Calculated properties

pristine MgO(100), recoil ejection of O from the surface, kick 25° from the outward normal at a random open azimuth to the O atom, which has 5 O-Mg bonds to the surface and is outermost, 1.41 nm² cell at 0 K, one trajectory after a recoil of 13.17 eV by r2SCAN molecular dynamics => restoring force on O at 5.06 fs 2.39 eV/Å, restoring force on O at 9.69 fs 3.39 eV/Å, restoring force on O at 14.81 fs 3.92 eV/Å, restoring force on O at 20.61 fs 2.93 eV/Å, restoring force on O at 27.19 fs 2.20 eV/Å, restoring force on O at 35.82 fs 1.60 eV/Å
α-quartz SiO2(0001) with 9.7 F per nm², recoil ejection of O from the surface, kick along the outward normal to the O atom, which has 2 O-Si bonds to the surface and lies 1.87 Å below the highest atom, 1.44 nm² cell at 0 K, one trajectory after a recoil of 12.62 eV by r2SCAN molecular dynamics => restoring force on O at 69.94 fs 0.15 eV/Å, restoring force on O at 90.94 fs 0.04 eV/Å, restoring force on O at 114.94 fs 0.04 eV/Å
initially bare TiN(100), then modified (N replaced by O: 2.8 per nm²), recoil ejection of O from the surface, kick along the outward normal to the O atom, which has 5 O-Ti bonds to the surface and lies 0.14 Å below the highest atom, 0.71 nm² cell at 0 K, one trajectory after a recoil of 9.485 eV by r2SCAN molecular dynamics => restoring force on O at 5.09 fs 1.69 eV/Å, restoring force on O at 10.43 fs 2.95 eV/Å, restoring force on O at 15.27 fs 3.56 eV/Å, restoring force on O at 21.95 fs 3.59 eV/Å, restoring force on O at 30.11 fs 2.19 eV/Å, restoring force on O at 38.32 fs 1.31 eV/Å
rearranged form of bare monoclinic HfO2(001), recoil ejection of O from the surface, kick 25° from the outward normal at a random open azimuth to the O atom, which has 2 O-Hf bonds to the surface and is outermost, 1.06 nm² cell at 0 K, one trajectory after a recoil of 10.83 eV by r2SCAN molecular dynamics => restoring force on O at 5.72 fs 5.82 eV/Å, restoring force on O at 11.59 fs 5.78 eV/Å, restoring force on O at 20.64 fs 2.15 eV/Å, restoring force on O at 31.98 fs 1.38 eV/Å, restoring force on O at 45.75 fs 0.67 eV/Å, restoring force on O at 64.02 fs 0.26 eV/Å